Computed values

[r²SCAN] ZnSi22P6H6 in R-3: average volume per atom = 21.0 Å³ per atom
[r²SCAN] BaPbZrPoO6 in C2/c, (010) face (remark: perhaps lowered by a distortion): surface energy per unit area = 0.60 J/m²